Simulation summary

Q: What does hybrid DFT (HSE06) give for 15R-SiC (P = 15 GPa)?
A: The computed lowest direct band-gap energy E_dir is 4.304 eV.
In the lab, SiC (cubic, F-43m) at ambient pressure shows a smallest direct gap of 6.0 eV (300 K).